At the HISS level, a (0001) surface slab of Ba₂NiF₆ (around 9 Å in thickness, indices relative to the ordered structure's axes, outermost Ba exchanged for Pb) shows an electron affinity of 2.0 eV.